1. gas-phase ion-pair formation e⁻ + MeOCH2CH2OMe → CH3OCHCH2OCH3⁺ + H⁻ + e⁻, parent molecule: 1,2-dimethoxyethane: B2GP-PLYP-D3(BJ)//ωB97X-D3(BJ) (remark: not checked against measurements) 0 K thermochemical threshold energy 9.73 eV
2. dissociative electron capture by gaseous PI3 to give PI2 + I⁻: PBE0-D3(BJ)//ωB97X-D3(BJ) (remark: not checked against measurements) 0 K thermochemical threshold energy -1.08 eV
3. e + InCl2(OH2) → Cl + InCl(OH2)+ + 2e (dissociative ionization, gas phase): CCSD(T)//ωB97X-D3(BJ) (remark: not checked against measurements) 0 K thermochemical threshold energy 10.66 eV
4. gas-phase ion-pair formation e⁻ + Zr(NH2)2(NMe2) → Zr(NH2)2⁺ + NMe2⁻ + e⁻: CCSD(T)//ωB97X-D3(BJ) (remark: not checked against measurements) 0 K thermochemical threshold energy 9.65 eV
5. gas-phase dissociative electron attachment e⁻ + AlMe2(SiCl3) → AlMe(SiCl3)⁻ + CH3: ωB97M-V//ωB97X-D3(BJ) (remark: not checked against measurements) 0 K thermochemical threshold energy 1.31 eV
6. gas-phase dissociative ionization e⁻ + WO2H(OiPr) → WO2H + OiPr⁺ (rearranged) + 2 e⁻: r2SCAN-D4//ωB97X-D3(BJ) (remark: not checked against measurements) 0 K thermochemical threshold energy 10.74 eV
7. reaction CFI2(g) + e⁻ → CFI⁻(g) + I(g): ωB97M-V//ωB97X-D3(BJ) (remark: not checked against measurements) 0 K thermochemical threshold energy -0.25 eV
8. electron-induced dipolar dissociation of gaseous SiH2I2 into H⁻ and SiHI2⁺: B2GP-PLYP-D3(BJ)//ωB97X-D3(BJ) (remark: not checked against measurements) 0 K thermochemical threshold energy 10.38 eV
9. the gas-phase dissociative ionization e⁻ + BH3(thf) → BH3⁺ + THF + 2 e⁻, thf: tetrahydrofuran: PBE0-D3(BJ)//ωB97X-D3(BJ) (remark: not checked against measurements) 0 K thermochemical threshold energy 12.65 eV
10. e + La(SiH3)Cl2 → Cl + La(SiH3)Cl+ + 2e (dissociative ionization, gas phase): CCSD(T)//ωB97X-D3(BJ) (remark: not checked against measurements) 0 K thermochemical threshold energy 11.07 eV
11. gas-phase dissociative ionization e⁻ + CrO2Me2 → CrO2Me + CH3⁺ + 2 e⁻: CCSD(T)//ωB97X-D3(BJ) (remark: not checked against measurements; some of this molecule's thresholds have a large triples correction) 0 K thermochemical threshold energy 12.39 eV
12. gas-phase dissociative ionization e⁻ + Hf(CH2SiMe3)Cl3 → Hf(CH2SiMe3)Cl2⁺ (rearranged) + Cl + 2 e⁻: B2GP-PLYP-D3(BJ)//ωB97X-D3(BJ) (remark: not checked against measurements) 0 K thermochemical threshold energy 11.09 eV